Formula; Symmetry; Method; Volume [A^3/atom]
Na₂MnV₂Se₆; C2/m; DFT (r2SCAN); 22
Zr₃Au₂Al; P4/mmm; DFT (r2SCAN); 19